We ran PET-OMat-S (machine-learned potential) on YScSn (No. 139) and found that its shear modulus (VRH average) is 36.71 GPa, its VRH Young's modulus is 91.75 GPa, its C11 is 90.77 GPa, its C12 is 45.29 GPa, its C13 is 38.34 GPa and its C33 is 128.1 GPa. We ran AM05 on Au3Cd (No. 221) (under an applied pressure of 3 GPa) (remark: without LO-TO splitting) and found that its highest phonon wavenumber at q = 0 (without LO–TO splitting) is 156 cm-1. When Li2VNbO6 (No. 148) is calculated with DFT-PBE, the θD^el is 744.8 K. We ran DFT-r2SCAN on La2LuAlO6 (No. 12) (-3.6% strain along [010], no Poisson relaxation) and found that its mean NN distance is 2.016 Å, its minimum first-shell coordination distance d_min of O is 1.870 Å and its d_max from O to its first coordination shell is 2.374 Å. When WMo3Se8 (No. 44) ((010) in-plane biaxial strain of +0.8%) is calculated with PBE+D3(BJ) (remark: doubtful), the average electron effective mass is 0.55 m₀. When WNbCN (Pm) is calculated with DFT-r2SCAN, the volume is 11.6 Å^3/atom. We ran DFT-PBEsol on FeNiPBr (No. 156) and found that its magnetic moment is 0.06 μ_B/atom. We ran DFT-PBE on LiCoAl2 (No. 225) and found that its minimum optical phonon frequency ω_min at the Γ point (imaginary modes negative) is 220.3 cm-1.